Calculated properties

r2SCAN+rVV10 gives an inhibitor layer of aniline (bound by aniline → C6H6N* + H*, opening a bond of the surface) on H-capped silicon (100)-(2×1) surface, one H on each atom of the dimers (1.18 nm² cell, 0.8 molecules per nm²) (remark: this layer may not form) a projected vdW area of the molecules per unit surface area, overlaps counted once of 0.31, a widest opening diameter of 8.1 angstrom and an average adsorbate height above the surface (to the top atom of each molecule) of 4.9 angstrom.
r2SCAN with a full core hole gives an O atom (neighbours Ga at 1.82 Å (which has 4 O), Ga at 1.93 Å (5 O), In at 2.20 Å (5 O)) in amorphous In-Ga oxide (In:Ga = 1:1) (defect-free, quenched sample 2, 1 eV broadening, energy scale calibrated to ZnO's measured peak) (remark: not checked against measurements; a learned potential made the glass) a peak absorption cross section at the oxygen K edge (1st peak out of 4) of 1.06 Mb, an O K-edge XAS peak cross-section (peak 2 of 4) of 1.07 Mb, a σ_peak (O K-edge XAS, peak 3 of 4) of 0.67 Mb and a peak absorption cross section σ_peak at the oxygen K edge (4th peak out of 4) of 0.41 Mb.